DFT results

With r²SCAN, we obtain for Pt_Si in TiSi₂ (titanium disilicide) (No. 63) (Si 4c site with nearest-neighbor Si at 2.38 Å) (remark: not checked against measurements) a formation energy relative to that of Pt's most stable site (extreme Ti-rich limit, where a native defect costs no energy) of 0.70 eV, a formation energy relative to that of Pt's most stable site (extreme Si-rich limit, where a native defect costs no energy) of 0.70 eV and a formation energy relative to that of Pt's most stable site (chemical potentials midway between their two extremes) of 0.70 eV. With r²SCAN, we obtain for Pt_Co in CoSi₂ (cobalt disilicide) (No. 225) (remark: not checked against measurements) a formation energy relative to that of Pt's most stable site (extreme Co-rich limit, where a native defect costs no energy) of 0.00 eV, a formation energy relative to that of Pt's most stable site (extreme Si-rich limit, where a native defect costs no energy) of 0.00 eV and a formation energy relative to that of Pt's most stable site (chemical potentials midway between their two extremes) of 0.00 eV. With r²SCAN, we obtain for platinum displaced off-center from the zirconium lattice site in ZrSi₂ (zirconium disilicide) (No. 63) (remark: not checked against measurements) a formation energy relative to that of Pt's most stable site (extreme Zr-rich limit, where a native defect costs no energy) of 3.91 eV, a formation energy relative to that of Pt's most stable site (extreme Si-rich limit, where a native defect costs no energy) of 0.00 eV and a formation energy relative to that of Pt's most stable site (chemical potentials midway between their two extremes) of 1.56 eV. With RPBE, we obtain for Pt on Al's site in NiAl (Pm-3m) (remark: not checked against measurements) a formation energy relative to that of Pt's most stable site (extreme Ni-rich limit, where a native defect costs no energy) of 0.03 eV, a formation energy relative to that of Pt's most stable site (extreme Al-rich limit, where a native defect costs no energy) of 1.85 eV and a formation energy relative to that of Pt's most stable site (chemical potentials midway between their two extremes) of 0.94 eV.